DFT results

Within r2SCAN, an O vacancy with added H near the interface of amorphous Al2O3 on amorphous InGa3Zn2O8 (5.2 Å into the amorphous Al2O3 from interface 1) (remark: one site in one model; one charge is only metastable; the passivant doesn't stay bonded at the defect; the same calculation in HSE06 missed its lab check) is found to have a transition level above valence band of amorphous InGa3Zn2O8 (+3/+2) of 3.03 eV and a transition level above valence band of amorphous InGa3Zn2O8 (+2/+1) of 0.20 eV.
complex of one oxygen vacancy and 2 hydrogen atoms near the a-HfO$_2$/a-InGa$_3$Zn$_2$O$_8$ interface (1.0 Å from interface 1 on the amorphous HfO$_2$ side) was studied in r2SCAN (remark: one site in one model; one charge is only metastable; the passivant doesn't stay bonded at the defect; the same calculation in HSE06 missed its lab check), where its transition level above valence band of amorphous InGa3Zn2O8 (+3/+2) equals -0.08 eV.